Calculated properties

hexagonal GeO<sub>2</sub>, vacancy on the Ge sublattice, total magnetization (μB): 0 for q = -2, 1 for q = -3, metastable minimum for q = -2 / DD-r2SCAN (remark: a lower electronic state was found; one charge is never the lowest (negative U); an unsure charge correction; such values missed their lab check) / vertical photoionization energy for electron emission from charge state -3: 7.52 eV / vertical emission energy for radiative hole capture at charge state -3: 0.30 eV
clean Si<sub>0.5</sub>Ge<sub>0.5</sub>(001)-(2×1) surface, gain peak (mostly the symmetric Si-H stretch of SiH2 bonded to two Si) in the infrared difference spectrum (after less before, reacting groups only, field normal to the surface, 20 cm-1 line width) of the step Si2H6(g) → Si2H5* + H* (at the two atoms of one dimer (bare Si and bare Si)), lateral cell size 2.5 nm² / r2SCAN+rVV10 (remark: not checked against measurements; the product may have lower forms) / IR intensity gained per cell (single-line equivalent at equal height): 19 km/mol
pristine molybdenum (110) substrate, Co atom (bonded to 5 C, and to 4 Mo of the surface) of intact adsorbed CoCp2, coverage 0.89 × 10¹⁴ cm⁻² / PBEsol ΔSCF on r2SCAN+rVV10 geometries (remark: its lab check passed, but had no case like this; partly dissociated, with a bond stretched by over 18%; its calibration, in a metal, may not carry over; less sure for a transition metal in a compound) / binding energy of the Co 2p3/2 photoemission line (zero at the Fermi level, calibrated using one measured line): 778.68 eV
amorphous InGaZnO_x (In/Ga/Zn molar ratio 1/4/1), In atom (bonded to 5 O; 3.60 Å from the defect) at interstitial H (charge -1; as H on metal; nearest metals Ga at 1.8 Å, In at 1.9 Å, Ga at 2.2 Å, Ga at 3.2 Å and Ga at 3.3 Å) / HSE06 on r2SCAN geometries (remark: such values missed their lab check, which had only other elements; a learned potential made the glass; usually not the lowest form at this charge; includes a lasting rearrangement of the glass) / C_Q (e²qQ/h) of ¹¹⁵In: -233 MHz